Simulation summary

We ran PET-OMAD-S (machine-learned potential) on thallium(I) telluride (Tl2Te) in P-3m1 and found that its elastic constant C44 is 24.00 GPa, its Poisson's ratio from the Hill-averaged bulk and shear moduli is 0.246, its isotropic aggregate VP is 2.143 km/s, its polycrystalline shear wave velocity is 1.243 km/s and its θD from the mean sound velocity is 127.4 K. When YCoGe in P63/mmc is calculated with MACE-MPA-0 (machine-learned potential), the elastic constant C44 is 59.93 GPa, the Poisson's ratio from the Hill-averaged bulk and shear moduli is 0.298, the isotropic aggregate VP is 4.674 km/s, the polycrystalline shear wave velocity is 2.505 km/s and the θD from the mean sound velocity is 316.1 K. When YScAu2Sn2 in P3m1 is calculated with PET-MAD-S 1.6 (machine-learned potential), the elastic constant C44 is 46.96 GPa, the Poisson's ratio from the Hill-averaged bulk and shear moduli is 0.282, the isotropic aggregate VP is 3.833 km/s, the polycrystalline shear wave velocity is 2.111 km/s and the θD from the mean sound velocity is 248.0 K. We ran PET-OMat-S (machine-learned potential) on intermetallic Ti5Ni4Pt in P4/mmm and found that its elastic constant C44 is 55.47 GPa and its Poisson's ratio from the Hill-averaged bulk and shear moduli is 0.420. We ran PET-OMat-S (machine-learned potential) on LaPb2BiO6 (lanthanum lead bismuth oxide) in R-3 and found that its elastic constant C44 is 42.36 GPa, its Poisson's ratio from the Hill-averaged bulk and shear moduli is 0.293, its isotropic aggregate VP is 3.755 km/s, its polycrystalline shear wave velocity is 2.030 km/s and its θD from the mean sound velocity is 261.4 K. When intermetallic MnNi5Fe2 in I4/mmm is calculated with PET-OMat-S (machine-learned potential), the elastic constant C44 is 123.8 GPa, the Poisson's ratio from the Hill-averaged bulk and shear moduli is 0.285, the isotropic aggregate VP is 5.765 km/s, the polycrystalline shear wave velocity is 3.163 km/s and the θD from the mean sound velocity is 468.8 K. When ScRuC2 (scandium ruthenium carbide) in P4/nmm (on the lattice of ScFeC2) is calculated with PET-OMat-S (machine-learned potential), the elastic constant C44 is 62.08 GPa, the Poisson's ratio from the Hill-averaged bulk and shear moduli is 0.365, the isotropic aggregate VP is 8.550 km/s, the polycrystalline shear wave velocity is 3.939 km/s and the θD from the mean sound velocity is 609.4 K. When intermetallic Fe5Co3PtNi in P4mm is calculated with MACE-MPA-0 (machine-learned potential) (remark: doubtful: it relaxed to a cell whose proportions differ from the given one's by over 8%), the elastic constant C44 is 122.9 GPa, the Poisson's ratio from the Hill-averaged bulk and shear moduli is 0.356, the isotropic aggregate VP is 5.332 km/s, the polycrystalline shear wave velocity is 2.523 km/s and the θD from the mean sound velocity is 367.2 K. We ran PET-MAD-S 1.6 (machine-learned potential) on intermetallic Zr2NbMo3 in R-3m and found that its elastic constant C44 is 54.00 GPa, its Poisson's ratio from the Hill-averaged bulk and shear moduli is 0.311, its isotropic aggregate VP is 5.078 km/s, its polycrystalline shear wave velocity is 2.660 km/s and its θD from the mean sound velocity is 332.6 K. When Hf3Fe4Ga in R-3m is calculated with MACE-MPA-0 (machine-learned potential), the elastic constant C44 is 80.39 GPa, the Poisson's ratio from the Hill-averaged bulk and shear moduli is 0.266, the isotropic aggregate VP is 4.768 km/s, the polycrystalline shear wave velocity is 2.693 km/s and the θD from the mean sound velocity is 365.5 K. We ran r2SCAN meta-GGA on BaCrSe3 in Pm-3m (on the lattice of BaMoSe3) and found that its elastic constant C44 is 15.08 GPa, its largest local spin magnetic moment μ_spin is 3.028 Bohr magnetons, its Poisson's ratio from the Hill-averaged bulk and shear moduli is 0.342, its isotropic aggregate VP is 3.806 km/s, its polycrystalline shear wave velocity is 1.864 km/s and its θD from the mean sound velocity is 211.5 K. We ran PET-OMat-S (machine-learned potential) on NbMoN2 (niobium molybdenum nitride) in P-6m2 and found that its elastic constant C44 is 166.9 GPa, its Poisson's ratio from the Hill-averaged bulk and shear moduli is 0.270, its isotropic aggregate VP is 8.169 km/s, its polycrystalline shear wave velocity is 4.582 km/s and its θD from the mean sound velocity is 690.6 K. When SrCuMnGe2 (strontium copper manganese germanide) in I-4m2 is calculated with MACE-MPA-0 (machine-learned potential), the elastic constant C44 is 45.19 GPa, the Poisson's ratio from the Hill-averaged bulk and shear moduli is 0.245, the isotropic aggregate VP is 4.298 km/s, the polycrystalline shear wave velocity is 2.498 km/s and the θD from the mean sound velocity is 306.1 K. We ran SevenNet-l3i5 (machine-learned potential) on intermetallic Hf3Pt2PdAl3 in P-62m and found that its elastic constant C44 is 31.93 GPa, its Poisson's ratio from the Hill-averaged bulk and shear moduli is 0.436, its isotropic aggregate VP is 3.950 km/s, its polycrystalline shear wave velocity is 1.332 km/s and its θD from the mean sound velocity is 173.4 K. When Ti2GeSiO8 in I-4 is calculated with SevenNet-0 (machine-learned potential), the elastic constant C44 is 27.06 GPa, the Poisson's ratio from the Hill-averaged bulk and shear moduli is 0.387, the isotropic aggregate VP is 7.447 km/s, the polycrystalline shear wave velocity is 3.203 km/s and the θD from the mean sound velocity is 509.7 K. When LuZrN2 (lutetium zirconium nitride) in P4/mmm is calculated with PET-OMat-S (machine-learned potential), the elastic constant C44 is 139.9 GPa, the Poisson's ratio from the Hill-averaged bulk and shear moduli is 0.209, the isotropic aggregate VP is 6.489 km/s, the polycrystalline shear wave velocity is 3.937 km/s and the θD from the mean sound velocity is 556.0 K.